Task: estimate the DFT (r2SCAN) result for AgZn2F6 (space group P42/mnm, #136).
Answer: largest spin magnetic moment in an atom-centered sphere 0.57 μB and ΔE (lowest non-altermagnetic order minus lowest altermagnetic order) -12 meV per magnetic atom

Task: estimate the DFT (r2SCAN) result for BaCu(SeO3)2 (space group C2/c, #15).
Answer: largest spin magnetic moment in an atom-centered sphere 0.66 μB and ΔE (lowest non-altermagnetic order minus lowest altermagnetic order) -8.4 meV per magnetic atom

Q: What does r2SCAN+U give for TlNpVCl6 (space group P-31c)?
A: The largest spin magnetic moment in an atom-centered sphere is 3.69 μB.

Q: What does r2SCAN+rVV10 give for RbCrP2Se4S3 (space group C2, #5)?
A: The largest spin magnetic moment in an atom-centered sphere is 2.77 μB.